First-principles data

Task: estimate the SevenNet-l3i5 (machine-learned potential) result for cubic Al1 Ir1 Mn1 Ta1 [F$\bar{4}$3m].
Answer: lowest zone-center optical phonon frequency (negative if imaginary) 68.08 cm^-1

Task: estimate the PBE+D3(BJ) result for SnSb2Se2Te2 [R3m].
Answer: lowest zone-center optical phonon frequency (negative if imaginary) 36.59 cm^-1